## BaMoFeP2 in #119
r2SCAN + spin-orbit coupling results
anisotropy energy E_ani: 0.20 meV per magnetic atom

## monoclinic thulium orthoniobate
DFT (r2SCAN) results
electron polaron effective mass: 5.7 m_0
m_pol (holes): 7.5 m_0

## Cs2KNp2O7 in #4
DFT (r2SCAN) results
cohesive energy: 5.37 eV/atom
crystal density: 6.67 g/cm3

## SiO2(amorphous)/HfO2(largely crystalline) with a layer of 50% Ga–50% Mo mixed oxide
DFT (r2SCAN) results
remark: a learned potential made the glass; the threshold shift missed its lab check
V_t shift: -0.040 V
energy per cation with respect to the bulk crystalline oxide: 0.083 eV

## YAuO in P4/nmm
DFT (r2SCAN) results
luminous transmittance of a 10 nm thick film: 28 %

## W3MoTe2Se6 in #187
HSE06 + spin-orbit coupling results
Seebeck coefficient S_c of the undoped material at 600 K: -1066 uV/K
Seebeck coefficient S_c of the undoped material at 900 K: -798 uV/K

## tetragonal BaTiO3 (210) grown on SnSe (100) [Pnma]
r2SCAN+rVV10 with HSE06 band edges results
VBO (film relative to the substrate): -2.53 eV
CBO (film relative to the substrate): -0.22 eV

## Sr2CuZn4Ge3 in #115
DFT (r2SCAN) results
12 component of the elastic stiffness tensor in Voigt notation: 22.6 GPa
44 component of the elastic stiffness tensor in Voigt notation: 21.4 GPa

## Li4Pu3TiS8 in #12
DFT (r2SCAN) results
mean atomic volume: 20.2 Å3/atom

## La6Pt2AuN in #14
DFT (r2SCAN) results
EFG tensor eigenvalue V_zz for Au: -14.0 ×10²¹ V/m²
Au quadrupolar asymmetry parameter η_Q: 0.65
Au NQCC (absolute value): 186 MHz
highest zero-field quadrupole resonance frequency of the Au nuclei: 99.2 MHz

## BaIrO2 in Cmcm, 193Ir Mössbauer spectrum
DFT (r2SCAN) results
iridium quadrupole splitting Δ: 1.74 mm/s
EFG tensor eigenvalue V_zz for Ir: 10.4 ×10²¹ V/m²
Ir quadrupolar asymmetry parameter η_Q: 0.72

## YBi2O4Br in P4/mmm
DFT (r2SCAN) results
m_pol (holes): 1.8 m_0